Simulation summary

HSE06 ΔSCF on r2SCAN+rVV10 geometries predicts that a surface Zn atom (bonded to 3 O, and to O of the adsorbate; 1.4 Å below the adsorbate-free surface's top heavy atom; one of 2 alike) beside intact adsorbed Mo(CO)6 on hydroxylated (0001) surface of wurtzite ZnO with 5.6 bridging OH groups per nm² (surface concentration Γ = 0.92 nm⁻²) (remark: its lab check passed, but had no case like this; the slab has an unscreened polarization field; the slab's own field lowers the top's lines by roughly 0.2 eV against the substrate's; its calibration, in a metal, may not carry over; a bond of the surface opens) has a core-level Zn 2p3/2 binding energy (from the vacuum level of the adsorbate-free surface, calibrated to one measured line) of 1024.29 eV.